[HSE06] Ge3O4 (P2_1/c), +1.5% uniaxial deformation along [001]: calculated band gap = 3.21 eV
[HSEsol] WTi3Si2Ge2 (Pmmm): calculated band gap = 0.00 eV
[HSE06] In3AlP2As2 (Amm2), uniaxial ε_[001] = +1.5%, ε⊥ = 0: calculated band gap = 1.17 eV
[DD-r2SCANH] Ba4H4IBr3 (I4mm): calculated band gap = 5.12 eV
[HSE06] TiCu2Ga (P4/mmm): calculated band gap = 0.00 eV
[HSE06] Ta4SbC2As (P-6m2): calculated band gap = 0.00 eV
[HSE06] ScAlN2 (P3m1), (0001) biaxial strain, ε = -2.4%: calculated band gap = 4.14 eV
[r2SCAN] CaMg2Sb2 (P-3m1), uniaxial ε_[11-20] = +1.5%, ε⊥ = 0: calculated band gap = 1.07 eV
[PBEsol] Ag2ZnGeS3Se (Cm): calculated band gap = 0.24 eV
[DD-r2SCANH] Zr3Pd4As4 (I-42m): calculated band gap = 0.84 eV
[HSE06] Sr2MnO3 (Immm), uniaxial ε_[010] = +1%, ε⊥ = 0: calculated band gap = 0.00 eV
[HSE06] Ba3HfTi2O9 (P-3m1): calculated band gap = 3.66 eV
[rev-vdW-DF2] AgAl (P2/m): calculated band gap = 0.00 eV
[HSE12s] AgGePSe (R3m): calculated band gap = 0.00 eV
[DD-r2SCANH] MgGaAlSe2STe (P1): calculated band gap = 3.42 eV
[PBEsol] Zr3Si5 (P-62m): calculated band gap = 0.00 eV
[r2SCAN+D3(BJ)] NaGaO2 (I-42d): calculated band gap = 3.48 eV
[TM] Hf2Te (I4/mmm): calculated band gap = 0.00 eV
[HSE06] InGa2AlP4 (P-42m): calculated band gap = 2.22 eV
[HSE06] Ga3B2As4Sb (Cm): calculated band gap = 0.63 eV
[r2SCAN] Y2TeSe (R3m), uniaxial ε_[11-20] = +1.5%, ε⊥ = 0: calculated band gap = 0.00 eV
[HSE06] Na2Li2SnO4 (C2/m), +1.5% uniaxial deformation along [100]: calculated band gap = 3.82 eV
[HSEsol] MnRh (Pm-3m): calculated band gap = 0.00 eV
[HSE06] La2CuAsS5 (Ima2), lattice fixed to that of La2CuSbS5: calculated band gap = 2.42 eV
[GW (G0W0 from PBE)] Zn3S2Se (P3m1): calculated band gap = 2.70 eV
[HSE06] Sr2In2PAs (P-6m2): calculated band gap = 0.00 eV
[r2SCAN+rVV10] CsScS2 (R-3m): calculated band gap = 1.93 eV
[HSE06] CrMoSi4C6 (P3m1): calculated band gap = 0.00 eV
[HSE06] MgCu2SnSe4 (I-4): calculated band gap = 0.98 eV
[DSH] Ga2AlBN4 (P-42m), +0.75% shear deformation between [100] and [001]: calculated band gap = 4.70 eV
[LDA] Zn5S2SeTe2 (Cm), (001) biaxial strain, ε = +2%: calculated band gap = 0.92 eV
[HSE06] La4SnPb3O4 (I4mm): calculated band gap = 0.00 eV